Simulation summary

When a (0 1 0) slab of orthorhombic Zn<sub>6</sub>AgPt<sub>5</sub> in Cmmm, orthorhombic (12.0 Å slab) is calculated with DFT (PBEsol), the E<sub>vac</sub> − E<sub>F</sub> is 4.89 eV.
When a (1 1 0) slab of tetragonal ordered Hf<sub>1.5</sub>Ti<sub>0.5</sub>Pd in P4mm, tetragonal (9.1 Å slab) is calculated with HSE06 hybrid DFT, the E<sub>vac</sub> − E<sub>F</sub> is 3.82 eV.
We ran DFT (PBEsol) on a (11-20) slab of hexagonal Cu<sub>2</sub>Hf in P6/mmm, hexagonal (8.4 Å slab) and found that its E<sub>vac</sub> − E<sub>F</sub> is 4.33 eV.
When a (101) film of Ta4GeSi (about 8 Å thick, with Pd for the outermost Ge) is calculated with r2SCAN meta-GGA, the E<sub>vac</sub> − E<sub>F</sub> is 4.32 eV.